Simulation summary

Crystal & Space group & System & Theory & Remark & Result \\
\hline
diamond cubic Si & Fd-3m & Au on Si's site next to Te on Si's site, in its lowest form at each charge & HSE & - & (0/-1) charge transition level above the VBM at -1.5% hydrostatic volume change 0.922 eV; (0/-1) charge transition level above the VBM at +1.5% hydrostatic volume change 0.928 eV; (0/-1) charge transition level above the VBM at -1% strain under uniaxial stress along [110], most favorable defect orientation 0.897 eV; (0/-1) charge transition level above the VBM at +1% strain under uniaxial stress along [110], most favorable defect orientation 0.924 eV \\
α-gallium(III) nitride & - & Zn_Ga-F_N associate, lowest formation energy configuration for each q & HSE & not checked against measurements & (+1/-1) charge transition level above the VBM at -1.5% hydrostatic volume change 3.167 eV; (+1/-1) charge transition level above the VBM at -2% biaxial strain in the (001) plane 3.001 eV; (+1/-1) charge transition level above the VBM at -1% strain under uniaxial stress along [100], most favorable defect orientation 3.073 eV; (+1/-1) charge transition level above the VBM at +1% strain under uniaxial stress along [100], most favorable defect orientation 3.134 eV \\